DFT-PBEsol predicts that Co4LaNi [Cmmm] has a mean separation ⟨d⟩ between cobalt and its 6 closest neighbors of 2.402 angstrom. DFT-PBE predicts that CdCoSb4 [P2_1/c] has a mean separation ⟨d⟩ between cobalt and its 6 closest neighbors of 2.567 angstrom.